Computed values

| formula | symmetry | method | remark | top zone-centre optical mode [cm⁻¹] |
|---|---|---|---|---|
| Cl6GeRbSc | P312, #149 | GGA-PBEsol | without LO-TO splitting | 305 |